{"compound": "Na₄PbCl₆", "space_group": "Cmcm", "method": "r2SCAN shifted to the HSE06 gap", "refractive index na at 589 nm": 1.83, "b-axis refractive index at 589 nm": 1.79, "refractive index at 589 nm for light polarized along c": 1.77}
{"compound": "BaCuTiSe3", "space_group": "Cmcm", "method": "r2SCAN meta-GGA", "principal component of the electric field gradient at the barium site [×10²¹ V/m²]": 2.29, "ηQ(Ba)": 0.46, "magnitude of CQ(Ba) [MHz]": 13.1, "highest nuclear quadrupole resonance frequency of barium [MHz]": 6.75, "principal component of the electric field gradient at the copper site [×10²¹ V/m²]": 0.172, "ηQ(Cu)": 0.68}